{"compound": "substrate-free HfO2 film 2 cation layers thick, cut parallel to the (001) plane of the tetragonal P42/nmc crystal", "system": "indexed on a 3.6 × 3.6 × 5.2 Å cell, with 2 H2O taken up on each face per 25 Å² cell", "method": "r²SCAN on r²SCAN+rVV10 geometries", "remark": "the same calculation in r2SCAN+rVV10 missed its lab check; the film left that phase as it relaxed, and what it became depends on the search; the bare film was held to its symmetry", "energy change from the bare film (per H2O taken up, negative if favorable) [eV]": -1.267}
{"compound": "a free-standing (001) film of 6 cation layers cut from polar orthorhombic (Pca21) ZrO2", "system": "polar axis c, with 1 × (O added as a peroxide) on each face per 27 Å² cell, faces named by its polarization as cut", "method": "r²SCAN on r²SCAN+rVV10 geometries", "remark": "not checked against measurements; the film left that phase as it relaxed, and what it became depends on the search; rough, as the bare film leaves this phase", "energy change from the bare film (per O added as a peroxide, taking up O2, negative if favorable) [eV]": -0.074}
{"compound": "freestanding (011)-oriented Hf0.5Zr0.5O2 thin film 8 cation layers thick, cut from the ferroelectric orthorhombic Pca2_1 phase", "system": "polar axis c, Hf and Zr in alternate planes, 1×2 cell, with 1 × (F⁻ added on the positive face and O replaced by F on the negative face) per 75 Å² cell", "method": "PBEsol on r²SCAN+rVV10 geometries", "remark": "not checked against measurements; includes the effect of the field from its faces' net charge; rough, as the bare film leaves this phase", "energy change from the bare film (per pair of charges put on the faces, taking up HF and giving off H2O, negative if favorable) [eV]": -0.709}